Calculated properties

HSE06 run on substitutional fluorine impurity (F_O) in amorphous In-Ga-Zn-O of composition In:Ga:Zn = 1:2:1, at an O site originally bonded to Zn at 1.93 Å, Zn at 1.94 Å, Zn at 2.01 Å, Ga at 2.02 Å (remark: a learned potential made the glass; not checked against measurements; one site in one model) finished: E_CBM - E(+/-) = -0.73 eV
ωB97M-V//r2SCAN+rVV10 run on otherwise H-covered diamond(001)-2×1, reaction H(g) + CH3* → CH2* + H2(g) (abstraction by a radical) at a surface C atom, a neighbouring C bears H, 1.01 nm² cell (remark: not checked against measurements) finished: adsorption energy before reaction (negative if bound) = 0.07 eV, E_rxn (separated products vs. separated reactants) = -0.15 eV, pre-desorption reaction energy, from separated reactants to adsorbed products = -0.20 eV, desorption energy E_des (gaseous product) = 0.06 eV
r²SCAN run on amorphous InGaZnO4 of low density (4.75 g/cm³), H atom (of a hydroxyl; nearest O at 0.975 and 1.91 Å; its O has Ga at 1.83 Å (which has 4 O), Zn at 2.01 Å (4 O)) at interstitial H (charge -1; as a hydroxyl; nearest metals Ga at 2.3 Å, Zn at 2.4 Å, In at 2.6 Å, Zn at 2.9 Å and In at 3.0 Å) (remark: such values missed their lab check, which had only other elements; a learned potential made the glass; metals trap two of the electrons, and in HSE06 such forms are almost never as stable as charge +1) finished: nuclear quadrupole coupling constant C_Q of ²H = 0.265 MHz, EFG asymmetry parameter η = 0.05
r2SCAN+rVV10//rev-vdW-DF2 run on SiHBr(ads) → SiBr(ads) + H(ads) on Si-terminated Mo3Si(110) (remark: not checked against measurements) finished: ΔE of reaction with adsorbates at infinite separation = 0.18 eV
HSE06 run on bixbyite In2O3 (No. 206), complex of a vacancy on the O sublattice and H in an interstitial position, net spin 1 μB at charge +2 and 0 μB at charge +1, in a metastable form at charge +2 (remark: one charge is never the lowest (negative U); the pair isn't bound at some charges) finished: E(2+/+) - E_VBM = 1.65 eV, E_CBM - E(2+/+) = 0.95 eV
r2SCAN-D4/SMD//B3LYP-D4 run on aqueous oxidation of the Si-H bond of Si-H on the dimer of a nine-atom cage cut from Si(100) and capped with H (a cluster model of silicon) by HO2⁻, 3 further explicit waters, etchant at 1 mol/L, multistep oxidation (remark: this method missed its lab check) finished: Gibbs free energy barrier at 25 °C (largest rise from the reactants or any preceding minimum) = 36.2 kJ/mol, log10 of the Eyring rate constant per bond (s⁻¹) at 25 °C and 1 M etchant = 6.4
PBEsol on r2SCAN+rVV10 geometries run on a (001) superlattice of rock-salt MgO and BeO, 1 and 1 cation planes in turn, stress-free, space group P21, pseudocubic axes a ≤ b (remark: not checked against measurements; the rock-salt cell is probably only metastable) finished: avg. O Born effective charge (BEC, aa component) = -1.92 e, mean O BEC along b = -1.76 e, mean oxygen Born dynamical charge along c = -1.89 e
RPBE//rev-vdW-DF2 run on MoBr4 adsorbed on Si-terminated tetragonal MoSi2(112) (remark: the same calculation in rev-vdW-DF2 missed its lab check) finished: adsorption energy (negative values indicate binding) = -1.37 eV, ΔE_f (vs. Mo(s), HBr(g), H2(g)) = -2.41 eV